DFT results

PBE0-D3(BJ) on r2SCAN+rVV10 geometries predicts that one triplet O2 molecule in As$_2$Se$_3$ with an amorphous structure (at one cell's bottleneck, centred 1.79 Å from the nearest atom of the undisturbed glass, closest contact O to Se 2.81 Å) (remark: not checked against measurements; a learned potential made the glass; the search can miss sites where the gas takes an electron or reacts; a lower path may be missing; the top is approximate, as no saddle converged) has a permeation activation energy E$_P$ (maximum along the most favorable pathway through the glass, measured from the free gas) of 0.79 eV and an E$_a$ for diffusion (highest transition state on the easiest route through the glass vs. the most stable site) of 0.85 eV. DD-PBE0 on HSE06 geometries predicts that Y$_{\mathrm{Hf}}$-Zr$_{\mathrm{Hf}}$ in ferroelectric orthorhombic hafnium(IV) oxide (charge 0, spin 1/2, about C1 symmetry, nucleus: O with 3 Hf at 2.13 to 2.25 Å and 1 O at 2.35 Å, with the most spin) (remark: the electron may be partly the host's own) has a ¹⁷O Fermi contact term of -48.8 MHz, a ¹⁷O anisotropic HFCC A$_{aniso}$ (A∥ = A$_{iso}$ + 2A_aniso) of -90.1 MHz, an e²qQ/h for ¹⁷O of -8.91 MHz and a net unpaired spin inside the atomic Voronoi polyhedron of 0.569 electrons. rev-vdW-DF2 gives an ordered monolayer of the amine C12H27N (R-NH2 → RNH2*, R = dodecyl) on pristine RuAl(110) (remark: not checked against measurements; r2SCAN+rVV10's magnetism here may be an artefact; a small difference, which magnifies errors) a grafting energy per additional molecule between grafting densities of 3.19 and 3.99 nm⁻² (negative = favourable) of -1.7 eV and a grafting energy per additional molecule between grafting densities of 3.99 and 5.32 nm⁻² (negative = favourable) of -1.4 eV. HSE gives N on O's site in amorphous In-Ga-Zn oxide (In:Ga:Zn = 5:1:3) (at an O site originally bonded to Zn at 1.91 Å, Zn at 1.99 Å, In at 2.25 Å) (remark: a learned potential made the glass; not checked against measurements, and a related check on crystals missed; a single hole may be bound too weakly; one site in one model) a donor ionization energy (0/+) of -0.05 eV and a (0/+) thermodynamic transition level above the valence band edge of 1.95 eV.